Calculations on the (010) surface of Sn2CdSeTe2 (space group P21/m) (4.4 Å film) with MACE-MPA-0 (machine-learned potential) yield an E_surf of 0.08 J/m2.

Calculations on the ordered Mg0.5Cd0.5Te(110) surface (space group I-42d) (11.4 Å thick layer) with PBE0@PBE yield a calculated E_g (direct) of 3.328 eV.

Calculations on InLiO (space group P4/mmm) with PBE yield an E_f of -1.09 eV per atom.

With MACE-MPA-0 (machine-learned potential), we obtain for GaAlAsSb (space group P3m1) a lowest Γ-point phonon frequency excluding acoustic modes (imaginary reported as negative) of 41.35 cm⁻¹.

With r2SCAN, we obtain for the NiFe(11-20) surface (space group P-6m2) (8.6 Å thick layer) a magnetization M of 1.78 μ_B/atom.

With optB88-vdW, we obtain for NbW3Se8 (space group P-6m2) an average DOS within approximately ±0.4 eV of the Fermi level of 0.240 states/eV per atom.

With PBE, we obtain for the VNbS4(010) surface (space group Cmmm) (16.6 Å thick layer) an E_vac − E_F of 5.37 eV.

Calculations on Li8SeS3O16 (space group P1) with SevenNet-0 (machine-learned potential) yield a polycrystalline transverse sound velocity of 2.684 km s⁻¹ and a Debye temperature (elastic) of 383.1 K.

Calculations on a sheet of VSnSe4 (space group P2/m) (2 layers) with r2SCAN yield an E_vac − E_F of 5.79 eV.

Calculations on the (110) surface of zinc-blende MgSe (space group F-43m) (12.6 Å film) with PBEsol yield an IP of 6.31 eV.

With PBEsol, we obtain for Au4PbSiP2Sb2 (space group Amm2) an E_f of 0.17 eV per atom.

With PBEsol, we obtain for the (100) surface of SnSi2Ge3 (space group Pmn21) (4.0 Å film, hydrogen-capped) an IP of 4.99 eV.

With PBE0, we obtain for a N_O center in ZnCr2O4 (space group I4_1/amd) (sublattice concentration 1/16) a calculated gap between the highest occupied and lowest unoccupied levels of 2.584 eV, a total spin moment m_s of the cell of 1 Bohr magnetons and a maximum local spin moment of 2.922 Bohr magnetons.

With rigid-ion Morse (force field), we obtain for Sn3SiGe2O12 (space group P2) a highest zone-center phonon frequency of the computed cell of 1010 cm⁻¹.

With r2SCAN, we obtain for a Nb_Ta center in Au3TaS2Te2 (space group Cmm2) (at a (010) biaxial strain of -0.8% (ordered structure's axes), site fraction 1/4) (remark: doubtful: it includes the strain energy of another functional's geometry) a substitution energy E_sub of -0.24 eV.

With LDA, we obtain for a neutral Hf vacancy in CaHfO2F2 (space group R3m) (24-atom cell) an avg. 1NN radial relaxation around the defect (+ outward, − inward) of 0.153 angstrom and a maximum host-atom displacement of 0.507 angstrom.

Calculations on Sb substituting for Sn in SnSiGe2 (space group P3m1) (1 in 9) with LDA yield a lattice constant a of 4.086 angstrom, a unit cell dimension c of 6.745 angstrom, a mean dopant–neighbour distance over the 4 closest atoms of 2.601 angstrom and an atomic volume change ΔΩ/Ω_0 of 0.271 %.

With PBE, we obtain for a V_Zn× center in ZnAl2S4 (space group Fd-3m) (supercell size: 28 atoms, reference: pure elements) a formation energy E_f of 3.71 eV.

Calculations on the (0001) surface of trigonal Te (space group P3121) (7.9 Å film) with PBE+D3(BJ) yield an E_vac − E_F of 4.48 eV. When Te (P3121) is measured, the work function is 4.73 eV (thermal work function).

Calculations on a S_Mo× center (next to 3 S and 3 Se) in ordered MoS0.5Se1.5 (space group P3m1) (simulation box of 24 atoms) with PBE+D3(BJ) yield an avg. 1NN radial relaxation around the defect (+ outward, − inward) of 0.088 angstrom and a maximum host-atom displacement of 0.130 angstrom.

Calculations on an Yb_Tl× center in YbTlSSe (space group R3m) (simulation box of 28 atoms) with PBEsol yield an average DOS within approximately ±0.4 eV of the Fermi level of 1.316 states/eV per atom.

Calculations on the (10-10) surface of wurtzite ZnO (space group P63mc) (8.5 Å film) with Tersoff (force field) yield an E_surf of 0.59 J/m2.

Calculations on a Mg_Ti center (site 1 of 3) in TaTi3Si4 (space group Pmmm) (sublattice concentration 1/12) with r2SCAN yield an average DOS within approximately ±0.4 eV of the Fermi level of 0.523 states/eV per atom.

Calculations on a Ti_Nb center in layered LiNbO2 (x_Ti = 25%) with HSE06 yield a calculated max. energy gap near E_F of 2.265 eV, a calculated gap between the highest occupied and lowest unoccupied levels of 1.001 eV, a total spin moment m_s of the cell of 0.997 Bohr magnetons and a maximum local spin moment of 0.852 Bohr magnetons.